{"compound": "a-InGaZnO4 obtained at a quenching rate of 3 K ps⁻¹", "system": "O atom (bonded to 2 In, 1 Ga and 1 Zn; 3.35 Å from the defect) at an O vacancy (charge 0; the missing O was bonded to 1 In, 1 Ga and 1 Zn; nearest metals Ga at 1.5 Å, Zn at 1.8 Å, In at 1.8 Å, In at 3.4 Å and Zn at 3.4 Å)", "method": "LAK on r2SCAN geometries", "remark": "such values missed their lab check; a learned potential made the glass", "C_Q(¹⁷O) [MHz]": 2.93}
{"compound": "a-SiO2 with a surface OH coverage of 4.1 per nm²", "system": "reaction O-H* + RuO4 → O-RuO3(OH)* at a full inhibitor layer of pivalic acid (bound by tBuCOOH + OH* → C5H9O2* + H2O; 2.8 per nm²), 1.45 nm² cell", "method": "HSE06-D3(BJ)//r2SCAN+rVV10", "remark": "not checked against measurements; its electronic state is in doubt; one patch of a glass that a learned potential made; the slab has a lower form", "reaction energy from the separated reactants to the adsorbed products [eV]": 0.80}